Crystal & Space group & Case & Functional & Calculated bandgap energy [eV] \\
\hline
ordered Sn₀.₅Ge₀.₅TlP₂ & Fmm2 & - & HSE06 & 0.0 \\
V₂LaO₆ & C2/m & -1.5% equibiaxial strain in (010) & HSE06 & 0.0 \\